Calculated properties

Crystal & System & Theory & Remark & Segregation energy of the defect from the CuAl$_2$ lattice interior (negative = trapped at the boundary) [eV] \\
\hline
diffusion of the Cu vacancy along the coincidence interface of Al-terminated θ-CuAl2(001) with Ta-terminated WC-type TaN(0001) & matched at 3:15 surface cells, rotated by 15°, TaN strained by 0.1% and -3.7% & GGA-PBEsol & the same calculation in r2SCAN missed its lab check; an idealized interface & -0.61 \\